Calculated properties

clean β-Ga2O3(010) surface, Si atom (in Cl2Si; bonded to 2 Cl, and to 2 O of the surface) of reacted SiCl4 (split into Cl2Si (on O) and 2 × Cl (on Ga)), adsorbate coverage of 0.73 per nm²
functional: r2SCAN+rVV10
remark: the surface is metastable, as it has a lower form; other products may be lower
shortest Si–Cl bond length: 2.03 Å
largest bonded Si–Cl distance: 2.06 Å
min. Si-O bond length (to surface): 1.59 Å
length of the longest bond from silicon to surface oxygen: 1.67 Å
height relative to the topmost heavy atom of the surface before adsorption: 1.4 Å